Simulation summary

Crystal; Space group; Method; Calculated excess of the smallest direct bandgap over the fundamental bandgap at the DD-RSH-CAM level [eV]
Ag2Ga2TeSe3; C2; DD-RSH-CAM with spin-orbit coupling; 0.00
Bi₂GeO₅; Cmc2₁, #36; DD-RSH-CAM with spin-orbit coupling; 0.08
RbSb₂Se₄; P1̄, #2; DD-RSH-CAM with spin-orbit coupling; 0.44
CaO₅Sr₄; R3̄m, #166; DD-RSH-CAM with spin-orbit coupling; 0.14
InSSb; C2/m, #12; DD-RSH-CAM with spin-orbit coupling; 0.35
CaMg2N2; P-3m1; DD-RSH-CAM; 0.00
BeCd₃S₄; I4̄2m, #121; DD-RSH-CAM with spin-orbit coupling; 0.00
In2Ga4O9; P-3c1; DD-RSH-CAM with spin-orbit coupling; 0.06
Ca₂CdSb₂; Pnma, #62; DD-RSH-CAM with spin-orbit coupling; 0.00
2H-CuScO2; P63/mmc; DD-RSH-CAM with spin-orbit coupling; 0.13
Ca4Sb2O9; P-3c1; DD-RSH-CAM with spin-orbit coupling; 0.04
alpha-NaO₃V; -; DD-RSH-CAM; 0.04